DFT results

formula; symmetry; functional; result
cubic ordered GaSb0.125As0.875; F-43m; r2SCAN meta-GGA; "rms vibrational amplitude of gallium along a single axis at T = 298 K 0.094 Å; rms vibrational amplitude of antimony along a single axis at T = 298 K 0.088 Å; rms vibrational amplitude of arsenic along a single axis at T = 298 K 0.086 Å"
stannite Cu2HgSiTe4; I-42m; r2SCAN+rVV10; "rms vibrational amplitude of copper along a single axis at T = 298 K 0.133 Å; rms vibrational amplitude of mercury along a single axis at T = 298 K 0.150 Å; rms vibrational amplitude of silicon along a single axis at T = 298 K 0.101 Å; rms vibrational amplitude of tellurium along a single axis at T = 298 K 0.108 Å"
hexagonal Ba3Sr3As4P2; P-62m; r2SCAN+rVV10; "rms vibrational amplitude of barium along a single axis at T = 298 K 0.100 Å; rms vibrational amplitude of strontium along a single axis at T = 298 K 0.103 Å; rms vibrational amplitude of arsenic along a single axis at T = 298 K 0.107 Å; rms vibrational amplitude of phosphorus along a single axis at T = 298 K 0.106 Å"
orthorhombic sodium trithiophosphate; Cmc21; r2SCAN meta-GGA; "rms vibrational amplitude of sodium along a single axis at T = 298 K 0.164 Å; rms vibrational amplitude of phosphorus along a single axis at T = 298 K 0.108 Å; rms vibrational amplitude of oxygen along a single axis at T = 298 K 0.124 Å; rms vibrational amplitude of sulfur along a single axis at T = 298 K 0.134 Å"
Ba3NiO4; R-3; r2SCAN+U; "rms vibrational amplitude of barium along a single axis at T = 298 K 0.095 Å; rms vibrational amplitude of nickel along a single axis at T = 298 K 0.092 Å; rms vibrational amplitude of oxygen along a single axis at T = 298 K 0.112 Å"
monoclinic Rb2KYF6; P21/c; r2SCAN meta-GGA; "rms vibrational amplitude of rubidium along a single axis at T = 298 K 0.167 Å; rms vibrational amplitude of potassium along a single axis at T = 298 K 0.133 Å; rms vibrational amplitude of yttrium along a single axis at T = 298 K 0.112 Å; rms vibrational amplitude of fluorine along a single axis at T = 298 K 0.187 Å"
Rb2YPuO6; Fm-3m; r2SCAN meta-GGA; "rms vibrational amplitude of rubidium along a single axis at T = 298 K 0.095 Å; rms vibrational amplitude of yttrium along a single axis at T = 298 K 0.064 Å; rms vibrational amplitude of plutonium along a single axis at T = 298 K 0.053 Å; rms vibrational amplitude of oxygen along a single axis at T = 298 K 0.095 Å"
tetragonal ordered Hg0.5Zn0.5S; P-4m2; r2SCAN meta-GGA; "rms vibrational amplitude of mercury along a single axis at T = 298 K 0.156 Å; rms vibrational amplitude of zinc along a single axis at T = 298 K 0.118 Å; rms vibrational amplitude of sulfur along a single axis at T = 298 K 0.109 Å"
nickel; -; r2SCAN meta-GGA; rms vibrational amplitude of nickel along a single axis at T = 298 K 0.063 Å
hexagonal Mg2PtSi; P63/mmc; r2SCAN meta-GGA; "rms vibrational amplitude of magnesium along a single axis at T = 298 K 0.093 Å; rms vibrational amplitude of platinum along a single axis at T = 298 K 0.070 Å; rms vibrational amplitude of silicon along a single axis at T = 298 K 0.087 Å"
Na2Zn2O3; P43212; r2SCAN meta-GGA; "rms vibrational amplitude of sodium along a single axis at T = 298 K 0.117 Å; rms vibrational amplitude of zinc along a single axis at T = 298 K 0.089 Å; rms vibrational amplitude of oxygen along a single axis at T = 298 K 0.099 Å"
orthorhombic HoMoB4; Pbam; r2SCAN meta-GGA; "rms vibrational amplitude of holmium along a single axis at T = 298 K 0.052 Å; rms vibrational amplitude of molybdenum along a single axis at T = 298 K 0.043 Å; rms vibrational amplitude of boron along a single axis at T = 298 K 0.060 Å"
monoclinic potassium terephthalate; P21/c; r2SCAN+rVV10; "rms vibrational amplitude of potassium along a single axis at T = 298 K 0.152 Å; rms vibrational amplitude of hydrogen along a single axis at T = 298 K 0.209 Å; rms vibrational amplitude of carbon along a single axis at T = 298 K 0.141 Å; rms vibrational amplitude of oxygen along a single axis at T = 298 K 0.161 Å"
orthorhombic CuAlTiS4; Imma; r2SCAN meta-GGA; "rms vibrational amplitude of copper along a single axis at T = 298 K 0.098 Å; rms vibrational amplitude of aluminum along a single axis at T = 298 K 0.094 Å; rms vibrational amplitude of titanium along a single axis at T = 298 K 0.107 Å; rms vibrational amplitude of sulfur along a single axis at T = 298 K 0.082 Å"
Rh2VSn; I4/mmm; r2SCAN meta-GGA; "rms vibrational amplitude of rhodium along a single axis at T = 298 K 0.074 Å; rms vibrational amplitude of vanadium along a single axis at T = 298 K 0.071 Å; rms vibrational amplitude of tin along a single axis at T = 298 K 0.069 Å"
monoclinic Ba6PtS5; C2/m; r2SCAN+rVV10; "rms vibrational amplitude of barium along a single axis at T = 298 K 0.103 Å; rms vibrational amplitude of platinum along a single axis at T = 298 K 0.117 Å; rms vibrational amplitude of sulfur along a single axis at T = 298 K 0.107 Å"